{"compound": "TiVGe", "space_group": "I4/mmm", "method": "SCAN", "remark": "doubtful: it includes the strain energy of another functional's geometry", "energy of formation [eV/atom]": -0.66}